{"formula": "CaZrN2", "sg": "R-3m, no. 166", "case": "-0.5% biaxial strain in the (0001) plane", "xc": "HSEsol", "calculated bandgap [eV]": 1.3}